Simulation summary

HfZr$_2$TiN$_4$ in P2/m, monoclinic by PET-OMAD-S (machine-learned potential) → energy relative to the Cmmm order -17.52 meV/atom
Ta3Nb2Ru5 in P4/mmm, -3% biaxial strain in the (110) plane, other dimensions held by DFT-PBEsol → density of states within about 0.2 eV of the Fermi level 0.986 states/eV per atom, mean in-plane stress, positive in tension -19.60 GPa
Pb3GeSn2 in Imm2, +3% shear strain between [100] and [010] by revTPSS → density of states within about 0.2 eV of the Fermi level 0.249 states/eV per atom
Pt$_7$Cu in Fm$\bar{3}$m, cubic by PET-OMat-S (machine-learned potential) → formation energy -0.1 eV/atom
CaRu$_2$HfO$_6$ in R32, rhombohedral by MACE-MPA-0 (machine-learned potential) → volume 11 Å³/atom
L12 Fe$_3$Ga, +0.75% biaxial strain in the (001) plane by DFT-PBE → density of states within about 0.2 eV of the Fermi level 0.491 states/eV per atom, mean Fermi velocity 2.719 10⁵ m/s, spin polarisation near the Fermi level -17.00 %, largest spin moment on one atom 2.372 μB [measured: unstrained Fe3Ga (Fm-3m): ordered moment = 1.5 μB (for Fe, 298 K, site A)]
Sc$_3$TaO$_7$ in C222$_1$, orthorhombic, +1% biaxial strain in the (001) plane by DFT-PBE → electron effective mass 1.58 m_e
FeCoB$_2$ in Pmn2$_1$, orthorhombic, -1.5% biaxial strain in the (010) plane, other dimensions held by DFT-PBE → magnetic moment 0.3 μB/atom
Rb$_2$MnV$_2$O$_8$ in P4bm, tetragonal by DFT-r2SCAN → largest spin moment on one atom 2.530 μB
ScSb$_3$SeTe$_5$ in Pm, monoclinic by PET-OMat-S+D3(BJ) (machine-learned potential) → formation energy -0.4 eV/atom
Pd5CdAs in P4/mmm, -0.75% uniaxial strain along [001] by DFT-PBE → volume 17 Å³/atom
NbW$_3$O$_8$ in Cm, monoclinic, on the lattice of NbV3O8 by DFT-PBEsol → mean distance to the nearest neighbour 1.901 Å, mean distance from the W site to its first shell of neighbours 1.973 Å